Simulation summary

[MS-B86bl] Pt2CuGa (No. 123): DOS near EF (about ±0.4 eV) = 0.234 states/eV per atom